r²SCAN+rVV10 predicts that Pt2GeO6 in #12 has a mean distance between the platinum site and the 6 closest atoms of 2.017 Å.
r2SCAN gives Sr2CaPt3Si6 in #12 a mean distance between the platinum site and the 6 closest atoms of 2.474 Å.